- ScPdGa (P-6m2): WC D(E) averaged from about 0.2 eV below to about 0.2 eV above E_F 0.583 states/eV per atom, average electron speed at the Fermi level 4.411 10⁵ m/s
- Ta2W3Ru4 (P-3m1): BEEF-vdW D(E) averaged from about 0.2 eV below to about 0.2 eV above E_F 1.223 states/eV per atom
- Ag9Li (Pmmm): HSE06 D(E) averaged from about 0.2 eV below to about 0.2 eV above E_F 0.239 states/eV per atom
- Nb3Mo5 (P4/mmm): SG4 D(E) averaged from about 0.2 eV below to about 0.2 eV above E_F 0.493 states/eV per atom
- Sr2IrPtGa4 (Amm2), (001) plane strained biaxially by +0.75%: LDA D(E) averaged from about 0.2 eV below to about 0.2 eV above E_F 0.442 states/eV per atom
- Ag2Si3 (P-3m1): SCAN D(E) averaged from about 0.2 eV below to about 0.2 eV above E_F 0.259 states/eV per atom
- AuSnBi (Cm): r²SCAN D(E) averaged from about 0.2 eV below to about 0.2 eV above E_F 0.310 states/eV per atom, average electron speed at the Fermi level 7.620 10⁵ m/s
- IrNi5 (C2/m), -1.6% axial strain in the [001] direction: PBEsol D(E) averaged from about 0.2 eV below to about 0.2 eV above E_F 1.763 states/eV per atom, spin polarization near E_F -29.37 %, largest single-site spin moment (m_max) 0.535 Bohr magnetons, E_strained − E_unstrained 2.909 meV atom⁻¹, uniaxial stress σ (positive in tension) -5.259 GPa
- Sn3Te4 (R-3m): LDA (VWN) D(E) averaged from about 0.2 eV below to about 0.2 eV above E_F 0.245 states/eV per atom
- HfZrTi2Ni2Ru2 (P-4m2): r²SCAN D(E) averaged from about 0.2 eV below to about 0.2 eV above E_F 0.922 states/eV per atom, Voigt–Reuss–Hill shear modulus 43.51 GPa, Young's modulus (Voigt–Reuss–Hill average) 120.9 GPa, C11 252.1 GPa, C12 132.9 GPa, C13 163.6 GPa
- Ni2CuIn5 (Imm2): r2SCAN+rVV10 D(E) averaged from about 0.2 eV below to about 0.2 eV above E_F 0.434 states/eV per atom
- Co2Al2Cu3 (I4mm): SOGGA D(E) averaged from about 0.2 eV below to about 0.2 eV above E_F 0.699 states/eV per atom, spin polarization near E_F -34.96 %, largest single-site spin moment (m_max) 1.528 Bohr magnetons